Calculated properties

When YAuSi [Pmmm] is calculated with r²SCAN, the real part of the dielectric function at 633 nm is 1.4 and the imaginary relative permittivity (2nk) at 633 nm is 14.
When BaNi4Sb12 [Im-3] is calculated with r²SCAN, the real part of the dielectric function at 633 nm is 0.64 and the imaginary relative permittivity (2nk) at 633 nm is 24.
When SC16 GaAs [Pa-3] is calculated with r²SCAN, the real part of the dielectric function at 633 nm is 23 and the imaginary relative permittivity (2nk) at 633 nm is 7.0.
We ran r²SCAN on TiFeCoZn [Pmmm] and found that its real part of the dielectric function at 633 nm is 6.4 and its imaginary relative permittivity (2nk) at 633 nm is 26.